{"formula": "MnFeBr4", "sg": "R-3m", "case": "neutral Br vacancy (next to 3 Fe), 24-atom cell, from the pure elements", "xc": "r2SCAN", "remark": "doubtful: it includes the strain energy of another functional's geometry", "formation energy [eV]": 2.0}
{"formula": "BaSi2", "sg": "P6/mmm", "case": "neutral interstitial S atom, 36-atom supercell, Ba-rich conditions", "xc": "PBEsol", "formation energy [eV]": 0.6}